Calculated properties

r2SCAN meta-GGA run on Cs3Pb2F7 [I4/mmm] finished: lead electric field gradient (Vzz) = -3.91 ×10²¹ V/m², EFG asymmetry parameter η at the Pb site = 0.00
r2SCAN meta-GGA run on La2Cu(SeO3)4 [P2_1/c] finished: conduction-band density-of-states effective mass = 19 m0, electron effective density of states (Nc) at 300 K = 2e+21 cm^-3, energy separation to the next conduction band of the same spin = 2.09 eV, hole effective mass mp* = 28 m0, mdh* = 15 m0, effective DOS Nv (T = 300 K) = 1.4e+21 cm^-3